First-principles data

formula  system  theory  remark  result
an isolated pair of neutral Y and I atoms  lowest electronic state found, relative to the separate atoms  scalar-relativistic MP2  not checked against measurements  interaction energy (0.4 Å apart) 5605.0 eV; interaction energy (0.45 Å apart) 4006.8 eV; interaction energy (0.5 Å apart) 2976.0 eV; interaction energy (0.6 Å apart) 1729.8 eV; interaction energy (0.7 Å apart) 1025.1 eV; interaction energy (0.8 Å apart) 619.3 eV
K–Co pair (neutral atoms, isolated)  lowest electronic state found, relative to the separated-atom limit  scalar-relativistic LDA  not checked against measurements  interaction energy (0.5 Å apart) 974.2 eV; interaction energy (0.6 Å apart) 524.1 eV; interaction energy (0.7 Å apart) 282.4 eV; interaction energy (0.8 Å apart) 160.0 eV; interaction energy (0.9 Å apart) 94.96 eV; interaction energy (1 Å apart) 58.02 eV
Ne–Tc pair (neutral atoms, isolated)  lowest electronic state found, relative to the separated-atom limit  scalar-relativistic Hartree-Fock  not checked against measurements  interaction energy (1.8 Å apart) 3.332 eV; interaction energy (2 Å apart) 1.778 eV; interaction energy (2.2 Å apart) 1.054 eV; interaction energy (2.4 Å apart) 0.669 eV; interaction energy (2.6 Å apart) 0.438 eV; interaction energy (2.8 Å apart) 0.288 eV
Xe–Lu pair (neutral atoms, isolated)  lowest electronic state found, relative to the separated-atom limit  scalar-relativistic Hartree-Fock  not checked against measurements  interaction energy (1.5 Å apart) 51.20 eV; interaction energy (1.6 Å apart) 37.21 eV; interaction energy (1.8 Å apart) 19.71 eV; interaction energy (2 Å apart) 10.51 eV; interaction energy (2.2 Å apart) 5.733 eV; interaction energy (2.4 Å apart) 3.253 eV
an isolated pair of neutral F and Te atoms  lowest electronic state found, relative to the separate atoms  scalar-relativistic CCSD(T)  not checked against measurements  interaction energy (0.2 Å apart) 8553.3 eV; interaction energy (0.25 Å apart) 5266.3 eV; interaction energy (0.3 Å apart) 3472.1 eV; interaction energy (0.35 Å apart) 2420.9 eV; interaction energy (0.4 Å apart) 1739.9 eV; interaction energy (0.45 Å apart) 1262.8 eV
Cl–Cu pair (neutral atoms, isolated)  lowest electronic state found, relative to the separated-atom limit  scalar-relativistic MP2  not checked against measurements  interaction energy (1.1 Å apart) 36.63 eV; interaction energy (1.2 Å apart) 21.85 eV; interaction energy (1.3 Å apart) 12.06 eV; interaction energy (1.4 Å apart) 5.622 eV; interaction energy (1.5 Å apart) 1.478 eV; interaction energy (1.6 Å apart) -1.099 eV
an isolated pair of neutral He and Nb atoms  lowest electronic state found, relative to the separate atoms  scalar-relativistic LDA  not checked against measurements  interaction energy (0.07 Å apart) 9745.6 eV; interaction energy (0.1 Å apart) 5694.3 eV; interaction energy (0.125 Å apart) 3944.7 eV; interaction energy (0.15 Å apart) 2858.2 eV; interaction energy (0.2 Å apart) 1660.7 eV; interaction energy (0.25 Å apart) 1072.5 eV
Rh–Tl pair (neutral atoms, isolated)  lowest electronic state found, relative to the separated-atom limit  scalar-relativistic ωB97M-V  not checked against measurements; lacks spin-orbit coupling, which matters here  interaction energy (1.8 Å apart) 7.223 eV; interaction energy (2 Å apart) 1.337 eV; interaction energy (2.2 Å apart) -0.920 eV; interaction energy (2.4 Å apart) -1.815 eV
B–Cu pair (neutral atoms, isolated)  lowest electronic state found, relative to the separated-atom limit  scalar-relativistic LDA  not checked against measurements  interaction energy (0.35 Å apart) 813.9 eV; interaction energy (0.4 Å apart) 583.8 eV; interaction energy (0.45 Å apart) 426.1 eV; interaction energy (0.5 Å apart) 312.1 eV; interaction energy (0.6 Å apart) 167.3 eV; interaction energy (0.7 Å apart) 91.12 eV
Be–Ag pair (neutral atoms, isolated)  lowest electronic state found, relative to the separated-atom limit  scalar-relativistic PBE0  not checked against measurements  interaction energy (0.9 Å apart) 53.81 eV; interaction energy (1 Å apart) 32.98 eV; interaction energy (1.1 Å apart) 20.52 eV; interaction energy (1.2 Å apart) 12.85 eV; interaction energy (1.3 Å apart) 7.974 eV; interaction energy (1.4 Å apart) 4.777 eV
Rb–W pair (neutral atoms, isolated)  lowest electronic state found, relative to the separated-atom limit  scalar-relativistic LDA  not checked against measurements  interaction energy (0.35 Å apart) 9276.1 eV; interaction energy (0.4 Å apart) 6356.5 eV; interaction energy (0.45 Å apart) 4483.4 eV; interaction energy (0.5 Å apart) 3197.4 eV; interaction energy (0.6 Å apart) 1672.8 eV; interaction energy (0.7 Å apart) 945.5 eV
Sr–Cs pair (neutral atoms, isolated)  lowest electronic state found, relative to the separated-atom limit  scalar-relativistic PBE0  not checked against measurements  interaction energy (3.75 Å apart) 0.236 eV; interaction energy (4 Å apart) 0.028 eV; interaction energy (4.4 Å apart) -0.139 eV
an isolated pair of neutral C and Rh atoms  lowest electronic state found, relative to the separate atoms  scalar-relativistic Hartree-Fock  not checked against measurements  interaction energy (0.15 Å apart) 8898.9 eV; interaction energy (0.2 Å apart) 5258.6 eV; interaction energy (0.25 Å apart) 3327.7 eV; interaction energy (0.3 Å apart) 2180.5 eV; interaction energy (0.35 Å apart) 1479.6 eV; interaction energy (0.4 Å apart) 1039.7 eV
Fe–Tc pair (neutral atoms, isolated)  lowest electronic state found, relative to the separated-atom limit  scalar-relativistic LDA  not checked against measurements  interaction energy (0.25 Å apart) 11298.5 eV; interaction energy (0.3 Å apart) 7298.0 eV; interaction energy (0.35 Å apart) 4879.6 eV; interaction energy (0.4 Å apart) 3396.9 eV; interaction energy (0.45 Å apart) 2422.1 eV; interaction energy (0.5 Å apart) 1769.8 eV
He–Ru pair (neutral atoms, isolated)  lowest electronic state found, relative to the separated-atom limit  scalar-relativistic CCSD(T)  not checked against measurements  interaction energy (2.4 Å apart) 0.195 eV; interaction energy (2.6 Å apart) 0.123 eV; interaction energy (2.8 Å apart) 0.075 eV; interaction energy (3 Å apart) 0.044 eV
an isolated pair of neutral B and Sc atoms  lowest electronic state found, relative to the separate atoms  scalar-relativistic r2SCAN  not checked against measurements  interaction energy (0.1 Å apart) 7849.8 eV; interaction energy (0.125 Å apart) 5525.7 eV; interaction energy (0.15 Å apart) 4093.4 eV; interaction energy (0.2 Å apart) 2451.0 eV; interaction energy (0.25 Å apart) 1559.3 eV; interaction energy (0.3 Å apart) 1034.4 eV
Ne–Si pair (neutral atoms, isolated)  lowest electronic state found, relative to the separated-atom limit  scalar-relativistic LDA  not checked against measurements  interaction energy (0.35 Å apart) 936.3 eV; interaction energy (0.4 Å apart) 668.7 eV; interaction energy (0.45 Å apart) 495.8 eV; interaction energy (0.5 Å apart) 381.2 eV; interaction energy (0.6 Å apart) 245.6 eV; interaction energy (0.7 Å apart) 146.6 eV
Ar–Ba pair (neutral atoms, isolated)  lowest electronic state found, relative to the separated-atom limit  scalar-relativistic r2SCAN  not checked against measurements  interaction energy (2 Å apart) 6.600 eV; interaction energy (2.2 Å apart) 3.348 eV; interaction energy (2.4 Å apart) 1.674 eV; interaction energy (2.6 Å apart) 0.843 eV; interaction energy (2.8 Å apart) 0.447 eV; interaction energy (3 Å apart) 0.265 eV
an isolated pair of neutral He and Ga atoms  lowest electronic state found, relative to the separate atoms  scalar-relativistic ωB97M-V  not checked against measurements  interaction energy (2.2 Å apart) 0.211 eV; interaction energy (2.4 Å apart) 0.101 eV; interaction energy (2.6 Å apart) 0.043 eV; interaction energy (2.8 Å apart) 0.015 eV
N–Kr pair (neutral atoms, isolated)  lowest electronic state found, relative to the separated-atom limit  scalar-relativistic r2SCAN  not checked against measurements  interaction energy (1.5 Å apart) 5.143 eV; interaction energy (1.6 Å apart) 3.873 eV; interaction energy (1.8 Å apart) 2.744 eV; interaction energy (2 Å apart) 1.945 eV; interaction energy (2.2 Å apart) 1.027 eV; interaction energy (2.4 Å apart) 0.521 eV
Cs–La pair (neutral atoms, isolated)  lowest electronic state found, relative to the separated-atom limit  scalar-relativistic r2SCAN  not checked against measurements; r2SCAN's free La atom has a configuration that isn't the lowest in CCSD(T)  interaction energy (3.25 Å apart) -0.495 eV
Cl–V pair (neutral atoms, isolated)  lowest electronic state found, relative to the separated-atom limit  scalar-relativistic CCSD(T)  not checked against measurements; less sure, as one determinant describes the pair poorly  interaction energy (0.5 Å apart) 832.7 eV; interaction energy (1.5 Å apart) 5.453 eV; interaction energy (1.6 Å apart) 1.976 eV; interaction energy (1.8 Å apart) -2.011 eV; interaction energy (2 Å apart) -3.643 eV
Co–Sb pair (neutral atoms, isolated)  lowest electronic state found, relative to the separated-atom limit  scalar-relativistic MP2  not checked against measurements; far from CCSD(T), as second order isn't enough  interaction energy (1.3 Å apart) 36.87 eV; interaction energy (1.4 Å apart) 21.47 eV; interaction energy (1.5 Å apart) 11.66 eV; interaction energy (1.6 Å apart) 5.395 eV; interaction energy (1.8 Å apart) -0.980 eV
S–Ni pair (neutral atoms, isolated)  lowest electronic state found, relative to the separated-atom limit  scalar-relativistic LDA  not checked against measurements  interaction energy (0.2 Å apart) 8513.5 eV; interaction energy (0.25 Å apart) 5326.2 eV; interaction energy (0.3 Å apart) 3476.2 eV; interaction energy (0.35 Å apart) 2334.5 eV; interaction energy (0.4 Å apart) 1613.5 eV; interaction energy (0.45 Å apart) 1153.0 eV
Sc–Kr pair (neutral atoms, isolated)  lowest electronic state found, relative to the separated-atom limit  scalar-relativistic CCSD(T)  not checked against measurements  interaction energy (0.9 Å apart) 205.3 eV; interaction energy (1 Å apart) 136.0 eV; interaction energy (1.1 Å apart) 93.12 eV; interaction energy (1.2 Å apart) 65.05 eV; interaction energy (1.3 Å apart) 45.32 eV; interaction energy (1.4 Å apart) 31.91 eV
an isolated pair of neutral Ni and I atoms  lowest electronic state found, relative to the separate atoms  scalar-relativistic Hartree-Fock  not checked against measurements  interaction energy (1.3 Å apart) 43.84 eV; interaction energy (1.4 Å apart) 28.48 eV; interaction energy (1.5 Å apart) 18.49 eV; interaction energy (1.6 Å apart) 11.89 eV; interaction energy (1.8 Å apart) 4.562 eV; interaction energy (2 Å apart) 1.206 eV
Kr–Ta pair (neutral atoms, isolated)  lowest electronic state found, relative to the separated-atom limit  scalar-relativistic ωB97M-V  not checked against measurements  interaction energy (0.8 Å apart) 547.2 eV; interaction energy (0.9 Å apart) 342.1 eV; interaction energy (1 Å apart) 219.6 eV
Ne–Cl pair (neutral atoms, isolated)  lowest electronic state found, relative to the separated-atom limit  scalar-relativistic CCSD(T)  not checked against measurements  interaction energy (1.6 Å apart) 4.519 eV; interaction energy (1.8 Å apart) 2.135 eV; interaction energy (2 Å apart) 0.977 eV; interaction energy (2.2 Å apart) 0.430 eV; interaction energy (2.4 Å apart) 0.178 eV; interaction energy (2.6 Å apart) 0.065 eV
H–Pb pair (neutral atoms, isolated)  lowest electronic state found, relative to the separated-atom limit  scalar-relativistic LDA  not checked against measurements; lacks spin-orbit coupling, which matters here  interaction energy (0.45 Å apart) 199.1 eV; interaction energy (0.5 Å apart) 146.7 eV; interaction energy (0.6 Å apart) 83.21 eV; interaction energy (0.7 Å apart) 49.44 eV; interaction energy (0.8 Å apart) 30.11 eV; interaction energy (0.9 Å apart) 18.14 eV
Cr–Nb pair (neutral atoms, isolated)  lowest electronic state found, relative to the separated-atom limit  scalar-relativistic Hartree-Fock  not checked against measurements  interaction energy (1.2 Å apart) 39.97 eV; interaction energy (1.3 Å apart) 25.96 eV; interaction energy (1.4 Å apart) 17.34 eV; interaction energy (1.5 Å apart) 11.84 eV; interaction energy (1.6 Å apart) 8.327 eV; interaction energy (1.8 Å apart) 4.490 eV
S–Ag pair (neutral atoms, isolated)  lowest electronic state found, relative to the separated-atom limit  scalar-relativistic PBE0  not checked against measurements  interaction energy (1.2 Å apart) 41.90 eV; interaction energy (1.3 Å apart) 26.43 eV; interaction energy (1.4 Å apart) 16.33 eV; interaction energy (1.5 Å apart) 9.629 eV; interaction energy (1.6 Å apart) 5.169 eV; interaction energy (1.8 Å apart) 0.315 eV
Si–Ti pair (neutral atoms, isolated)  lowest electronic state found, relative to the separated-atom limit  scalar-relativistic r2SCAN  not checked against measurements; r2SCAN's free Ti atom has a configuration that isn't the lowest in CCSD(T)  interaction energy (0.8 Å apart) 175.8 eV; interaction energy (0.9 Å apart) 112.5 eV; interaction energy (1 Å apart) 70.14 eV; interaction energy (1.1 Å apart) 43.30 eV; interaction energy (1.2 Å apart) 26.88 eV; interaction energy (1.3 Å apart) 16.81 eV